First-principles data

MgIr₂Ge₂ [Pmmn] was studied in r²SCAN, where its N(E) within ~0.2 eV of E_F equals 0.290 states/eV per atom.

RbInBiH [P3m1] was studied in rev-vdW-DF2, where its lowest optical-branch frequency at the BZ center (negative for an imaginary mode) equals 62.98 cm⁻¹.